Computed values

| compound | symmetry | case | theory | result |
|---|---|---|---|---|
| Nb₅Te | Cmmm, no. 65 | (0 1 0)-oriented surface, thickness t = 20.6 Å | HSE06 | theoretical band gap 0.0 eV |
| Hf12CoPt3 | Fm-3 | - | MACE-MPA-0 (machine-learned potential) | bulk modulus 128 GPa |